Calculated properties

Compound & Space group & Method & ΔE(VB1–VB2) [eV] \\
\hline
RbSb(CO3)2 & C2/c & DFT (r2SCAN) & 0.00 \\
Bi2Po2S & R-3m & r2SCAN+rVV10 & 0.46 \\
C18H8N4O2 & C2/m & r2SCAN+rVV10 & 0.40 \\
Cs2UO2Br4 & P21/c & r2SCAN+rVV10 & 0.00 \\
Rb3CdB5O10 & P21/c & DFT (r2SCAN) & 0.00 \\
BaZn3ScGaO7 & P63mc & DFT (r2SCAN) & 0.00 \\
Na7BiO6 & C2/m & DFT (r2SCAN) & 0.01 \\
Tm3AuO6 & P-1 & DFT (r2SCAN) & 0.28 \\